CaSn(SO4)3 (space group R3c) by r²SCAN → occupation n_2p per O atom 4.9, centroid of the occupied O 2p PDOS (E_VBM = 0) -2.83 eV
Ca2CuPo4O10Cl2 (space group #2) by r2SCAN+U → occupation n_2p per O atom 5.0, centroid of the occupied O 2p PDOS (E_VBM = 0) -2.35 eV